Computed values

TiIrRh2 (P4/mmm) / DFT-LDA (remark: doubtful: it includes the strain energy of another functional's geometry) / energy of mixing ΔE_mix (reference states: TiIr3 and TiRh3, both in space group Pm-3m): -0.892 meV per atom
Ti2IrRh5 (I4/mmm) / DFT-LDA (remark: doubtful: it includes the strain energy of another functional's geometry) / energy of mixing ΔE_mix (reference states: TiIr3 and TiRh3, both in space group Pm-3m): -2.225 meV per atom